Computed values

| Crystal | Method | Remark | Result |
|---|---|---|---|
| N diffusion along the Σ13 (320)[001] symmetric tilt grain boundary in fcc Cu | RPBE | the same calculation in r2SCAN missed its lab check | [001] diffusion activation energy, migration plus any defect formation 0.53 eV; [2-30] diffusion activation energy, migration plus any defect formation 1.13 eV; activation energy in the easiest direction minus the bulk value -0.33 eV; activation energy in the easiest direction minus the bulk value, plus the segregation energy -0.92 eV |
| grain-boundary diffusion of Ir along the (11-21)[1-100] symmetric tilt boundary of hcp Ru | r²SCAN | this method missed its lab check | [1-100] diffusion activation energy, migration plus any defect formation 3.32 eV; [11-2-6] diffusion activation energy, migration plus any defect formation 3.35 eV; activation energy in the easiest direction minus the bulk value -2.07 eV; activation energy in the easiest direction minus the bulk value, plus the segregation energy -2.07 eV |
| Sn migration in bulk fcc Rh | PBEsol | the same calculation in r2SCAN missed its lab check | Q (formation + migration) 3.75 eV |
| intergranular diffusion of ruthenium along the Σ5(310)[001] symmetrical tilt boundary of bcc molybdenum | r²SCAN | this method missed its lab check | [001] diffusion activation energy, migration plus any defect formation 2.43 eV; [1-30] diffusion activation energy, migration plus any defect formation 2.43 eV; activation energy in the easiest direction minus the bulk value -1.50 eV; activation energy in the easiest direction minus the bulk value, plus the segregation energy -2.18 eV |